- orthorhombic MgCa₃F₈ [Immm], lattice fixed to that of MgCd₃F₈: DD-RSH-CAM computed band-gap energy 13.6 eV
- orthorhombic Mo₂Nb [Cmcm], at p = 6 GPa: TPSS computed band-gap energy 0.0 eV
- tetragonal AgTa [P4/mmm]: HSE06 computed band-gap energy 0.0 eV
- orthorhombic Cd₂MgS₃ [Immm], [010], [001] shear strain component = +4.5%: HSE06 computed band-gap energy 1.6 eV
- hcp Li: r²SCAN computed band-gap energy 0.0 eV [expt.: Li (phase not stated): band gap 0 eV (a metal, no gap)]
- orthorhombic W₃S₈O [Cmmm], at p = 8 GPa: HSE06 computed band-gap energy 0.0 eV
- rhombohedral Al₃ZnSc₂ [R3̄m]: SCAN+rVV10 computed band-gap energy 0.0 eV
- trigonal Al₂In₄P₃Sb₃ [P3m1]: vdW-DF2 computed band-gap energy 0.0 eV